First-principles data

Calculations on AgF₆MgNi(011) surface in C2/c (terminated by F over 2 F) with r2SCAN+U yield a calculated band gap energy at the crystal face of 0.52 eV.

With r2SCAN+rVV10, we obtain for NbSSe in P3̄m1 an exfoliation energy of 23.0 meV/Å², an energy per atom required to isolate a layer from the bulk of 77 meV per atom, an exfoliation energy E_exf referenced to a more stable stacking sequence of 23.3 meV/Å², a monolayer density of states at the Fermi level of 0.45 per eV per atom and a work function difference ΔΦ between the two faces of the monolayer of 0.25 eV.